We ran r²SCAN on BaSr2CaMg4Co4Ga8 (No. 139) and found that its density is 5.032 g/cm³, its mean distance to the nearest neighbour is 2.525 Å, its lattice constant a is 6.553 Å, its lattice constant c is 19.11 Å, its mean distance from Ba to its 12 nearest neighbours is 3.441 Å and its mean distance from Ca to its 12 nearest neighbours is 3.202 Å. When CuSn4 (No. 68) is calculated with r²SCAN, the density is 7.456 g/cm³, the mean distance to the nearest neighbour is 2.776 Å, the lattice constant a is 6.319 Å, the lattice constant b is 12.01 Å, the lattice constant c is 6.319 Å and the mean distance from Cu to its 8 nearest neighbours is 2.780 Å. We ran r²SCAN on Ca4MgTe3S2 (No. 44) and found that its density is 3.779 g/cm³, its mean distance to the nearest neighbour is 2.911 Å, its lattice constant a is 4.211 Å, its lattice constant b is 6.178 Å, its lattice constant c is 21.34 Å and its mean distance from S to its 6 nearest neighbours is 2.954 Å. When Pt5PdTe12 (No. 12) is calculated with r2SCAN+D3(BJ), the density is 9.293 g/cm³, the mean distance to the nearest neighbour is 2.687 Å, the lattice constant a is 6.916 Å, the lattice constant b is 11.99 Å, the lattice constant c is 11.49 Å and the β of the conventional cell is 101.5 °. When Hf3Zr3CoAl2 (P-62m) is calculated with r²SCAN, the density is 8.645 g/cm³, the mean distance to the nearest neighbour is 2.766 Å, the lattice constant a is 7.878 Å, the lattice constant c is 3.295 Å and the mean distance from Al to its 11 nearest neighbours is 3.010 Å. We ran r²SCAN on Li2Sc2TiRu3O12 (P1) and found that its density is 5.277 g/cm³, its mean distance to the nearest neighbour is 1.962 Å, its lattice constant a is 5.092 Å, its lattice constant b is 5.338 Å, its lattice constant c is 7.489 Å and its mean distance from Ti to its 6 nearest neighbours is 1.976 Å. When TiHf3Se8 (No. 10) is calculated with r2SCAN+D3(BJ), the density is 6.918 g/cm³, the mean distance to the nearest neighbour is 2.623 Å, the lattice constant a is 6.405 Å, the lattice constant b is 3.701 Å, the lattice constant c is 12.30 Å and the β of the conventional cell is 90.02 °. We ran r²SCAN on Ag4AlGa (P321) and found that its density is 8.807 g/cm³, its mean distance to the nearest neighbour is 2.754 Å, its mean distance from Al to its 11 nearest neighbours is 2.804 Å and its mean distance from Ga to its 11 nearest neighbours is 2.817 Å. When TiPt3S3Te5 (No. 8) is calculated with r2SCAN+D3(BJ), the density is 8.041 g/cm³, the mean distance to the nearest neighbour is 2.511 Å, the lattice constant a is 23.66 Å, the lattice constant b is 3.767 Å, the lattice constant c is 6.373 Å and the β of the conventional cell is 96.06 °. When Cu3AgAl3 (No. 1) is calculated with r²SCAN, the density is 6.562 g/cm³, the mean distance to the nearest neighbour is 2.571 Å, the lattice constant a is 4.626 Å, the lattice constant b is 4.659 Å, the lattice constant c is 4.688 Å and the mean distance from Ag to its 12 nearest neighbours is 2.721 Å. We ran r²SCAN on HfV8Mo3 (P3m1) and found that its density is 8.259 g/cm³, its mean distance to the nearest neighbour is 2.605 Å, its lattice constant a is 5.014 Å, its lattice constant c is 8.069 Å and its mean distance from Mo to its 16 nearest neighbours is 2.950 Å. We ran HSE06+D3 on HfTiZrS3Se3 (No. 146) and found that its density is 5.181 g/cm³, its mean distance to the nearest neighbour is 2.500 Å, its lattice constant a is 6.272 Å, its lattice constant c is 18.36 Å, its mean distance from Hf to its 6 nearest neighbours is 2.585 Å and its mean distance from Ti to its 6 nearest neighbours is 2.501 Å. When KNa3H4 (No. 221) is calculated with GGA-PBEsol, the density is 1.445 g/cm³, the mean distance to the nearest neighbour is 2.525 Å, the lattice constant a is 5.050 Å, the mean distance from K to its 6 nearest neighbours is 2.525 Å and the mean distance from Na to its 6 nearest neighbours is 2.525 Å. We ran r²SCAN on Mo2CoRh3Cu2 (No. 21) and found that its density is 10.84 g/cm³, its mean distance to the nearest neighbour is 2.618 Å, its lattice constant a is 5.401 Å, its lattice constant b is 7.209 Å, its lattice constant c is 5.405 Å and its mean distance from Rh to its 12 nearest neighbours is 2.655 Å. When Tl2AlGaSe4 (No. 121) is calculated with GGA-PBEsol, the density is 6.763 g/cm³, the mean distance to the nearest neighbour is 2.618 Å, the lattice constant a is 7.964 Å, the lattice constant c is 6.358 Å, the mean distance from Ga to its 4 nearest neighbours is 2.448 Å and the mean distance from Al to its 4 nearest neighbours is 2.427 Å. We ran r²SCAN on Cr3OsS4 (No. 2) and found that its density is 7.079 g/cm³, its mean distance to the nearest neighbour is 2.253 Å, its lattice constant a is 6.080 Å, its lattice constant b is 6.114 Å, its lattice constant c is 6.140 Å and its mean distance from Cr to its 5 nearest neighbours is 2.320 Å. When FeMn3Co2Pt4 (Amm2) is calculated with GGA-PBEsol (remark: not the ground state), the density is 13.99 g/cm³, the mean distance to the nearest neighbour is 2.486 Å, the lattice constant a is 4.311 Å, the lattice constant b is 2.834 Å, the lattice constant c is 21.73 Å and the mean distance from Co to its 12 nearest neighbours is 2.609 Å. We ran r²SCAN on Cu4I3Cl (No. 215) and found that its density is 5.522 g/cm³, its mean distance to the nearest neighbour is 2.465 Å, its lattice constant a is 5.864 Å, its mean distance from I to its 4 nearest neighbours is 2.593 Å and its mean distance from Cl to its 4 nearest neighbours is 2.388 Å. We ran r2SCAN+rVV10 on VHf2Se2S4 (No. 12) and found that its density is 5.851 g/cm³, its mean distance to the nearest neighbour is 2.471 Å, its lattice constant a is 6.214 Å, its lattice constant b is 10.68 Å, its lattice constant c is 5.937 Å and its β of the conventional cell is 90.12 °. When LuSc3Ni2Ga2 (No. 107) is calculated with r²SCAN, the density is 6.624 g/cm³, the mean distance to the nearest neighbour is 2.777 Å, the lattice constant a is 4.604 Å, the lattice constant c is 13.40 Å, the mean distance from Sc to its 14 nearest neighbours is 3.026 Å and the mean distance from Lu to its 14 nearest neighbours is 3.073 Å. We ran r²SCAN on La2Y2BiSb (No. 74) and found that its density is 6.780 g/cm³, its mean distance to the nearest neighbour is 3.318 Å, its lattice constant a is 6.572 Å, its lattice constant b is 6.573 Å, its lattice constant c is 17.83 Å and its mean distance from Bi to its 9 nearest neighbours is 3.360 Å. When Ba2In5AlGa2 (No. 115) is calculated with r²SCAN, the density is 6.206 g/cm³, the mean distance to the nearest neighbour is 2.971 Å, the lattice constant a is 4.813 Å, the lattice constant c is 11.72 Å, the mean distance from Al to its 4 nearest neighbours is 2.787 Å and the mean distance from Ga to its 4 nearest neighbours is 2.771 Å. We ran r²SCAN on SrCa3Y2O6 (Cm) and found that its density is 4.679 g/cm³, its mean distance to the nearest neighbour is 2.383 Å, its lattice constant a is 17.93 Å, its lattice constant b is 3.411 Å, its lattice constant c is 5.922 Å and its β of the conventional cell is 109.3 °. When Ba4Sr2AlGaO2 (No. 139) is calculated with r²SCAN, the density is 4.611 g/cm³, the mean distance to the nearest neighbour is 2.861 Å, the lattice constant a is 7.804 Å, the lattice constant c is 10.09 Å, the mean distance from Al to its 12 nearest neighbours is 3.793 Å and the mean distance from Ga to its 12 nearest neighbours is 3.793 Å.